[r²SCAN + T-matrix and Boltzmann transport] 3C-SiC, In_Si defect, charge -1, no free-carrier scattering, 1e20 defects/cm³ (remark: this method missed its lab check on dopants that give free carriers; the defect's scattering is probably a little low; may not be converged in the phonon mesh): relative reduction in κph (300 K) = 58 %, increase in thermal resistivity at 300 K = 2.8 m K/kW